Computed values

[one-shot HSE06 on r2SCAN+rVV10 orbitals and geometries] m-HfO2 (111) slab in vacuum (P21/c, 5 cation layers), +1.5% equibiaxial strain, adsorbate-free (remark: not checked against measurements; the k-mesh can miss a band edge): electron affinity (EA) based on the bulk conduction band edge, averaged over the top and bottom surfaces = 2.29 eV
[HSE06 on r2SCAN+rVV10 geometries] antipolar Pbca Hf0.5Zr0.5O2 (100) slab in vacuum (6 cation layers), indexed with a = 10.0 Å, b = 5.2 Å, c = 5.1 Å, alternating Hf/Zr layers, coverage of 1 H2O per 27 Å² surface cell on each side (remark: not checked against measurements; sensitive to the arrangement of H; the k-mesh can miss a band edge): electron affinity (EA) based on the bulk conduction band edge, averaged over the top and bottom surfaces = 2.15 eV
[r2SCAN+rVV10] Pca2_1 ZrO2 (010) slab in vacuum (6 cation layers), polar axis ∥ c, biaxial strain ε = +1.5%, uncapped (remark: not checked against measurements; it may have no barrier to the lower form; only metastable; the k-mesh can miss a band edge): electron affinity (EA) based on the bulk conduction band edge, averaged over the top and bottom surfaces = 3.48 eV